{"compound": "Magnéli phase V6O11", "method": "r²SCAN+U", "shear elastic modulus [GPa]": 97, "elastic modulus [GPa]": 251}
{"compound": "TlPm3Te2", "space_group": "C2/c", "method": "r²SCAN+rVV10", "remark": "4f levels left out", "calculated electronic band gap [eV]": 0.00}
{"compound": "CaGd4O7", "space_group": "P-1", "system": "(01-1) surface", "method": "r2SCAN", "ionisation energy [eV]": 5.64}
{"compound": "BaV3O8", "space_group": "P21/m", "system": "gap: HSE06, wavelength: 365, thickness: 500", "method": "r²SCAN+U with independent particles and HSE06's gap, at long wavelengths", "static refractive index in the independent-particle approximation": 2.14, "long-wavelength birefringence in the independent-particle approximation": 0.161}
{"compound": "V8Be", "space_group": "I4/mmm", "method": "r2SCAN", "B0 [GPa]": 144}
{"compound": "Cu2HgSiSeS3", "space_group": "Cm", "method": "r2SCAN", "largest eigenvalue of κ_lat (r2SCAN, phonon BTE, T = 300 K) [W m-1 K-1]": 1.57}
{"compound": "Sc3CoC4", "space_group": "Immm", "method": "r2SCAN", "total magnetic moment per atom [μ_B/atom]": 0.00}
{"compound": "ZnH2Se2O8", "space_group": "P21/c", "method": "r²SCAN+rVV10", "calculated density [g/cm³]": 3.83, "E_hull (compound itself excluded from the hull) [meV atom⁻¹]": 17, "cohesive energy [eV atom⁻¹]": 3.59}
{"compound": "In4SbTe3", "space_group": "I4/mmm", "system": "(100) surface", "method": "r²SCAN+rVV10", "work function φ [eV]": 4.45}
{"compound": "trigonal dititanium carbide", "space_group": "R-3m", "system": "spin-orbit: if heavy", "method": "isotropic Eliashberg theory in r²SCAN", "superconducting transition temperature from isotropic Eliashberg theory [K]": 0.5}
{"compound": "Ta5Mn3", "space_group": "P4/mmm", "system": "(104) surface, no spin", "method": "r2SCAN", "E_surf [J/m2]": 2.99}
{"compound": "Y2SnTe", "space_group": "P4/mmm", "method": "r²SCAN+rVV10", "B0 [GPa]": 63}